DFT results

According to r²SCAN+U, CaNiF4 [I4/mcm] has a formation energy per atom of -3.2 eV/atom.
At the r²SCAN level, TiNbZn4 [Pmmm] shows a formation energy per atom of -0.2 eV/atom.
According to r²SCAN, monoclinic Ba₄Ag₂O [P2₁/m, No. 11] has a formation energy per atom of -0.9 eV/atom.
According to r²SCAN+U+rVV10, cubic Cs₂SnVCl₆ [Fm3̄m, No. 225] has a formation energy per atom of -1.8 eV/atom.
According to r²SCAN, tetragonal Rh₅Ir₄ [I4/mmm, No. 139] has a formation energy per atom of 0.0 eV/atom.
According to r²SCAN, hexagonal HfCrAs [P6̄2m, No. 189] has a formation energy per atom of -0.6 eV/atom.
According to r²SCAN+U, Ba4Nd2Cu2O9 [P-4n2] has a formation energy per atom of -2.7 eV/atom.
According to r²SCAN+U, Sr5Mn3O12F [P63/m] has a formation energy per atom of -2.6 eV/atom.
At the r²SCAN level, YHf3Fe8 [R3m] shows a formation energy per atom of -0.2 eV/atom.
At the r²SCAN+rVV10 level, monoclinic Rb₂LiUSe₄ [P2/m, No. 10] shows a formation energy per atom of -1.4 eV/atom.
According to r²SCAN+rVV10, orthorhombic Ba₅Sb₂AsO [Cmc2₁, No. 36] has a formation energy per atom of -1.6 eV/atom.
According to r²SCAN+rVV10, triclinic C₂₂H₂₂CoN₈O₆S₂ [P1̄, No. 2] has a formation energy per atom of -0.2 eV/atom.